Simulation summary

V2NiCu in P4/mmm
functional: DFT-r2SCAN
electronic density of states near the Fermi level (within about 0.2 eV): 0.903 states/eV per atom
avg. Fermi velocity vF: 3.471 10⁵ m/s
directionally averaged bare plasma frequency: 5.555 eV
Drude plasma frequency for light polarized in the basal plane: 6.045 eV
ωp ∥ c: 4.416 eV
orientationally averaged ρλ figure of merit: 7.260 10⁻¹⁶ Ω m²

tetragonal NiZnF4 in I-4
functional: DFT-PBEsol
D_calc: 3.208 g/cm³
average distance from each atom to its closest neighbor: 1.892 Å
unit cell dimension a: 6.013 Å
cell parameter along the c axis: 5.729 Å
mean distance d_avg of the 4 nearest atoms from the Ni site: 1.889 Å

LiCu2BiS4 in I-42m, +0.75% biaxial strain in the (001) plane
functional: PET-MAD-S 1.6 (machine-learned potential)
remark: without LO-TO splitting
highest Γ-point phonon frequency: 378 1/cm

tetragonal Mg2ZnN2 in I4/mmm
functional: r2SCAN+D4
computed E_gap: 0.70 eV

orthorhombic Na2LiTlI4 in Cmmm
functional: DFT-r2SCAN
remark: without LO-TO splitting
highest Γ-point phonon frequency: 188 1/cm

monoclinic Hg8S6TeSe in Pm
functional: r2SCAN0+SOC
V/N: 26.7 A^3/atom

monoclinic Zn4Hg2Se4TeS in Cm
functional: DFT-PBEsol
computed E_gap: 0.00 eV

tetragonal Sr2YAgF8 in I4/mmm
functional: r2SCAN+D3(BJ)-ATM
me*: 0.60 m0

rhombohedral CaCd2ZnSe4 in R3m
functional: DFT (LDA)
V/N: 27.4 A^3/atom

ZrSn2S3Se3 in P3m1, +1.5% uniaxial strain along [11-20], other dimensions held
functional: GW (G0W0@r2SCAN)
computed E_gap: 1.41 eV

NiGeO3 in R-3
functional: DFT-HSE06
V/N: 9.6 A^3/atom

La2CoSi in R3m
functional: DFT-r2SCAN
unit cell dimension a: 4.086 Å
cell parameter along the c axis: 23.27 Å
D_calc: 5.404 g/cm³
average distance from each atom to its closest neighbor: 2.681 Å

bcc vanadium metal, ε = +1.5% along [111], all other strain components zero
functional: AM05
resistivity–mean free path product in the basal plane: 3.432 10⁻¹⁶ Ω m²
out-of-plane (c-axis) ρλ product: 3.344 10⁻¹⁶ Ω m²
E_strain: 2.037 meV/atom
uniaxial stress (+ tensile, − compressive): 3.558 GPa

monoclinic barium bismuth oxide in C2/m, (001)-plane biaxial strain: -1%
functional: DFT-r2SCAN
E_strain: 1.823 meV/atom
average in-plane stress (σxx + σyy)/2 (tensile > 0): -1.805 GPa

rhombohedral Ca2Rh3Li in R-3m
functional: rVV10
computed E_gap: 0.00 eV

cubic Mg4Au4GaSn3 in P-43m, constrained to the Mg4Au4Al3Ga lattice
functional: rev-vdW-DF2
electronic density of states near the Fermi level (within about 0.4 eV): 0.316 states/eV per atom